HSE predicts that Ni_N in free-standing monolayer h-BN (remark: a hybrid suits the metal reservoir poorly; a lower bound, as the guest's own compounds aren't counted; not checked against measurements) has a neutral defect formation energy (B-rich, Ni from fcc Ni) of 4.98 eV and a neutral defect formation energy (N-rich, Ni from fcc Ni) of 7.65 eV.
rev-vdW-DF2 gives O on S's site in free-standing monolayer 2H-MoS2 (remark: not checked against measurements) a ΔH<sub>f</sub> of the neutral defect from O<sub>2</sub> gas and α-S of -1.36 eV.
HSE gives S_O in free-standing monolayer SnO (remark: not checked against measurements) a formation energy when neutral (from α-S and O2 gas) of 2.27 eV.
rev-vdW-DF2 gives N substituting for Se beside an empty Se site in the other Se sublayer of an unsupported 2H-WSe<sub>2</sub> monolayer (remark: not checked against measurements) a formation enthalpy of the neutral defect with respect to N<sub>2</sub>(g) and Se(s) of 3.19 eV.